DFT results

compound  space group  functional  result
Hf3Rh4  No. 148  r²SCAN  Drude plasma energy ħΩ_p 2.63 eV; RMS Fermi velocity 2.75 ×10⁵ m/s; interconnect figure of merit ρλ 22.1 ×10⁻¹⁶ Ω m²; minimum plasma frequency 2.57 eV; maximum plasma energy ħω_p 2.73 eV; resistivity–mean free path product along the best axis 21.5 ×10⁻¹⁶ Ω m²
NbMnSi  No. 62  r²SCAN  Drude plasma energy ħΩ_p 2.31 eV; RMS Fermi velocity 3.16 ×10⁵ m/s; interconnect figure of merit ρλ 30.8 ×10⁻¹⁶ Ω m²; minimum plasma frequency 2.23 eV; maximum plasma energy ħω_p 2.42 eV; resistivity–mean free path product along the best axis 27.6 ×10⁻¹⁶ Ω m²
CaMg2Zn2In2  R-3m  r²SCAN  Drude plasma energy ħΩ_p 4.32 eV; RMS Fermi velocity 7.46 ×10⁵ m/s; interconnect figure of merit ρλ 20.8 ×10⁻¹⁶ Ω m²; minimum plasma frequency 3.51 eV; maximum plasma energy ħω_p 4.67 eV; resistivity–mean free path product along the best axis 18.6 ×10⁻¹⁶ Ω m²
LaCoAl  Pnma  r²SCAN  Drude plasma energy ħΩ_p 2.42 eV; RMS Fermi velocity 2.53 ×10⁵ m/s; interconnect figure of merit ρλ 23.6 ×10⁻¹⁶ Ω m²; minimum plasma frequency 1.95 eV; maximum plasma energy ħω_p 2.72 eV; resistivity–mean free path product along the best axis 19.8 ×10⁻¹⁶ Ω m²
Ba2SrBiO6  No. 14  r²SCAN  Drude plasma energy ħΩ_p 0.59 eV; RMS Fermi velocity 0.85 ×10⁵ m/s; interconnect figure of merit ρλ 127 ×10⁻¹⁶ Ω m²; minimum plasma frequency 0.53 eV; maximum plasma energy ħω_p 0.69 eV; resistivity–mean free path product along the best axis 100 ×10⁻¹⁶ Ω m²
BaNiZn2Ga  P4/mmm  r²SCAN  Drude plasma energy ħΩ_p 3.55 eV; RMS Fermi velocity 4.37 ×10⁵ m/s; interconnect figure of merit ρλ 19.0 ×10⁻¹⁶ Ω m²; minimum plasma frequency 3.26 eV; maximum plasma energy ħω_p 4.05 eV; resistivity–mean free path product along the best axis 14.6 ×10⁻¹⁶ Ω m²
LaAg3Ga2  No. 65  r²SCAN  Drude plasma energy ħΩ_p 5.22 eV; RMS Fermi velocity 7.31 ×10⁵ m/s; interconnect figure of merit ρλ 13.9 ×10⁻¹⁶ Ω m²; minimum plasma frequency 4.63 eV; maximum plasma energy ħω_p 5.79 eV; resistivity–mean free path product along the best axis 11.4 ×10⁻¹⁶ Ω m²
PtAu2Sn4  No. 12  r²SCAN  Drude plasma energy ħΩ_p 5.82 eV; RMS Fermi velocity 9.40 ×10⁵ m/s; interconnect figure of merit ρλ 14.5 ×10⁻¹⁶ Ω m²; minimum plasma frequency 4.39 eV; maximum plasma energy ħω_p 6.92 eV; resistivity–mean free path product along the best axis 11.1 ×10⁻¹⁶ Ω m²
BaAlSi2  No. 62  r²SCAN  Drude plasma energy ħΩ_p 1.25 eV; RMS Fermi velocity 2.81 ×10⁵ m/s; interconnect figure of merit ρλ 98.6 ×10⁻¹⁶ Ω m²; minimum plasma frequency 0.90 eV; maximum plasma energy ħω_p 1.75 eV; resistivity–mean free path product along the best axis 57.3 ×10⁻¹⁶ Ω m²
ZrCoZn2  No. 63  r²SCAN  Drude plasma energy ħΩ_p 2.90 eV; RMS Fermi velocity 2.56 ×10⁵ m/s; interconnect figure of merit ρλ 16.9 ×10⁻¹⁶ Ω m²; minimum plasma frequency 2.43 eV; maximum plasma energy ħω_p 3.55 eV; resistivity–mean free path product along the best axis 12.9 ×10⁻¹⁶ Ω m²
W3Ni2Ir2  Cmmm  r²SCAN  Drude plasma energy ħΩ_p 5.20 eV; RMS Fermi velocity 5.12 ×10⁵ m/s; interconnect figure of merit ρλ 10.0 ×10⁻¹⁶ Ω m²; minimum plasma frequency 3.05 eV; maximum plasma energy ħω_p 6.57 eV; resistivity–mean free path product along the best axis 6.40 ×10⁻¹⁶ Ω m²
LaMo6Se4S4  P1  r²SCAN  Drude plasma energy ħΩ_p 1.11 eV; RMS Fermi velocity 1.27 ×10⁵ m/s; interconnect figure of merit ρλ 54.5 ×10⁻¹⁶ Ω m²; minimum plasma frequency 0.80 eV; maximum plasma energy ħω_p 1.51 eV; resistivity–mean free path product along the best axis 30.8 ×10⁻¹⁶ Ω m²
BaMg2Zn2Ge2  No. 166  r²SCAN  Drude plasma energy ħΩ_p 3.62 eV; RMS Fermi velocity 6.88 ×10⁵ m/s; interconnect figure of merit ρλ 28.7 ×10⁻¹⁶ Ω m²; minimum plasma frequency 2.78 eV; maximum plasma energy ħω_p 3.97 eV; resistivity–mean free path product along the best axis 24.8 ×10⁻¹⁶ Ω m²
Sc2In2S  No. 166  r²SCAN  Drude plasma energy ħΩ_p 4.43 eV; RMS Fermi velocity 5.60 ×10⁵ m/s; interconnect figure of merit ρλ 15.0 ×10⁻¹⁶ Ω m²; minimum plasma frequency 3.17 eV; maximum plasma energy ħω_p 4.94 eV; resistivity–mean free path product along the best axis 12.6 ×10⁻¹⁶ Ω m²
La2PSe  No. 166  r2SCAN+rVV10  Drude plasma energy ħΩ_p 4.00 eV; RMS Fermi velocity 6.57 ×10⁵ m/s; interconnect figure of merit ρλ 21.1 ×10⁻¹⁶ Ω m²; minimum plasma frequency 3.79 eV; maximum plasma energy ħω_p 4.10 eV; resistivity–mean free path product along the best axis 20.5 ×10⁻¹⁶ Ω m²
Y2Cu3Zn2  No. 12  r²SCAN  Drude plasma energy ħΩ_p 4.18 eV; RMS Fermi velocity 3.99 ×10⁵ m/s; interconnect figure of merit ρλ 13.1 ×10⁻¹⁶ Ω m²; minimum plasma frequency 3.13 eV; maximum plasma energy ħω_p 5.44 eV; resistivity–mean free path product along the best axis 8.65 ×10⁻¹⁶ Ω m²
Sc5Si3  No. 140  r²SCAN  Drude plasma energy ħΩ_p 2.03 eV; RMS Fermi velocity 1.87 ×10⁵ m/s; interconnect figure of merit ρλ 25.2 ×10⁻¹⁶ Ω m²; minimum plasma frequency 1.75 eV; maximum plasma energy ħω_p 2.15 eV; resistivity–mean free path product along the best axis 22.6 ×10⁻¹⁶ Ω m²
Nb2VFe  No. 123  r²SCAN  Drude plasma energy ħΩ_p 5.12 eV; RMS Fermi velocity 4.18 ×10⁵ m/s; interconnect figure of merit ρλ 8.65 ×10⁻¹⁶ Ω m²; minimum plasma frequency 5.06 eV; maximum plasma energy ħω_p 5.14 eV; resistivity–mean free path product along the best axis 8.45 ×10⁻¹⁶ Ω m²
Y4NiCu3  No. 25  r²SCAN  Drude plasma energy ħΩ_p 3.62 eV; RMS Fermi velocity 3.89 ×10⁵ m/s; interconnect figure of merit ρλ 15.5 ×10⁻¹⁶ Ω m²; minimum plasma frequency 2.72 eV; maximum plasma energy ħω_p 4.02 eV; resistivity–mean free path product along the best axis 12.2 ×10⁻¹⁶ Ω m²
Lu3Ru2Ge3  No. 63  r²SCAN  Drude plasma energy ħΩ_p 2.30 eV; RMS Fermi velocity 3.40 ×10⁵ m/s; interconnect figure of merit ρλ 33.3 ×10⁻¹⁶ Ω m²; minimum plasma frequency 1.71 eV; maximum plasma energy ħω_p 2.98 eV; resistivity–mean free path product along the best axis 21.0 ×10⁻¹⁶ Ω m²
Zr4RuCu  No. 65  r²SCAN  Drude plasma energy ħΩ_p 3.71 eV; RMS Fermi velocity 4.20 ×10⁵ m/s; interconnect figure of merit ρλ 16.2 ×10⁻¹⁶ Ω m²; minimum plasma frequency 3.34 eV; maximum plasma energy ħω_p 4.03 eV; resistivity–mean free path product along the best axis 13.7 ×10⁻¹⁶ Ω m²
La4AuIn  No. 11  r²SCAN  Drude plasma energy ħΩ_p 2.05 eV; RMS Fermi velocity 2.24 ×10⁵ m/s; interconnect figure of merit ρλ 28.3 ×10⁻¹⁶ Ω m²; minimum plasma frequency 1.96 eV; maximum plasma energy ħω_p 2.10 eV; resistivity–mean free path product along the best axis 26.4 ×10⁻¹⁶ Ω m²
Mo3S3Br  R-3  r²SCAN  Drude plasma energy ħΩ_p 1.53 eV; RMS Fermi velocity 1.68 ×10⁵ m/s; interconnect figure of merit ρλ 38.5 ×10⁻¹⁶ Ω m²; minimum plasma frequency 1.43 eV; maximum plasma energy ħω_p 1.57 eV; resistivity–mean free path product along the best axis 36.8 ×10⁻¹⁶ Ω m²
Mg3Rh2Ga4  C2/m  r²SCAN  Drude plasma energy ħΩ_p 5.80 eV; RMS Fermi velocity 7.83 ×10⁵ m/s; interconnect figure of merit ρλ 12.0 ×10⁻¹⁶ Ω m²; minimum plasma frequency 4.54 eV; maximum plasma energy ħω_p 6.65 eV; resistivity–mean free path product along the best axis 9.19 ×10⁻¹⁶ Ω m²
Zr6FeCo  Amm2  r²SCAN  Drude plasma energy ħΩ_p 2.23 eV; RMS Fermi velocity 2.18 ×10⁵ m/s; interconnect figure of merit ρλ 23.2 ×10⁻¹⁶ Ω m²; minimum plasma frequency 1.50 eV; maximum plasma energy ħω_p 3.16 eV; resistivity–mean free path product along the best axis 12.3 ×10⁻¹⁶ Ω m²
HfIr2Zn  No. 225  r²SCAN  Drude plasma energy ħΩ_p 2.45 eV; RMS Fermi velocity 7.01 ×10⁵ m/s; interconnect figure of merit ρλ 61.1 ×10⁻¹⁶ Ω m²
PdPtAgB  No. 160  r²SCAN  Drude plasma energy ħΩ_p 5.13 eV; RMS Fermi velocity 8.47 ×10⁵ m/s; interconnect figure of merit ρλ 16.5 ×10⁻¹⁶ Ω m²; minimum plasma frequency 4.65 eV; maximum plasma energy ħω_p 5.97 eV; resistivity–mean free path product along the best axis 14.2 ×10⁻¹⁶ Ω m²
V4AuAl3  No. 71  r²SCAN  Drude plasma energy ħΩ_p 2.45 eV; RMS Fermi velocity 2.41 ×10⁵ m/s; interconnect figure of merit ρλ 21.9 ×10⁻¹⁶ Ω m²; minimum plasma frequency 2.01 eV; maximum plasma energy ħω_p 2.98 eV; resistivity–mean free path product along the best axis 15.8 ×10⁻¹⁶ Ω m²
NiAu3Bi8  R-3  r2SCAN+rVV10  Drude plasma energy ħΩ_p 4.78 eV; RMS Fermi velocity 6.62 ×10⁵ m/s; interconnect figure of merit ρλ 15.0 ×10⁻¹⁶ Ω m²; minimum plasma frequency 4.71 eV; maximum plasma energy ħω_p 4.81 eV; resistivity–mean free path product along the best axis 14.7 ×10⁻¹⁶ Ω m²
MoRuRhPt  No. 47  r²SCAN  Drude plasma energy ħΩ_p 6.08 eV; RMS Fermi velocity 4.76 ×10⁵ m/s; interconnect figure of merit ρλ 6.96 ×10⁻¹⁶ Ω m²; minimum plasma frequency 6.02 eV; maximum plasma energy ħω_p 6.16 eV; resistivity–mean free path product along the best axis 6.82 ×10⁻¹⁶ Ω m²
Ca2Ni3Sn2  Pmma  r²SCAN  Drude plasma energy ħΩ_p 2.86 eV; RMS Fermi velocity 3.36 ×10⁵ m/s; interconnect figure of merit ρλ 22.2 ×10⁻¹⁶ Ω m²; minimum plasma frequency 1.30 eV; maximum plasma energy ħω_p 3.61 eV; resistivity–mean free path product along the best axis 14.6 ×10⁻¹⁶ Ω m²
Y2Ru3Ge  No. 166  r²SCAN  Drude plasma energy ħΩ_p 3.60 eV; RMS Fermi velocity 3.49 ×10⁵ m/s; interconnect figure of merit ρλ 14.4 ×10⁻¹⁶ Ω m²; minimum plasma frequency 3.54 eV; maximum plasma energy ħω_p 3.73 eV; resistivity–mean free path product along the best axis 14.4 ×10⁻¹⁶ Ω m²